{"formula": "InGaAlN3", "sg": "Cm", "case": "+2.4% uniaxial strain along [100], other dimensions held", "xc": "GGA-PBE", "mean nearest-neighbour distance [Å]": 1.979, "minimum distance from Al to its nearest neighbors [Å]": 1.914, "maximum first-shell Al–neighbour separation r_max [Å]": 1.961}
{"formula": "tetragonal SrTiO3", "sg": "I4/mcm", "case": "+3% shear strain between [110] and [001]", "xc": "GGA-PBEsol", "mean nearest-neighbour distance [Å]": 2.082, "minimum distance from Sr to its nearest neighbors [Å]": 2.598, "maximum first-shell Sr–neighbour separation r_max [Å]": 2.996}
{"formula": "Mo2S2SeTe", "sg": "P3m1", "case": "+2% uniaxial strain along [0001], other dimensions held", "xc": "PBE+D3(BJ)", "mean nearest-neighbour distance [Å]": 2.503, "minimum distance from Mo to its nearest neighbors [Å]": 2.427, "maximum first-shell Mo–neighbour separation r_max [Å]": 2.700}
{"formula": "BaTiO3", "sg": "Amm2", "case": "on the lattice of PbTiO3", "xc": "GGA-PBE", "mean nearest-neighbour distance [Å]": 2.060, "average of the 5 shortest interatomic distances from the Ba site [Å]": 2.777}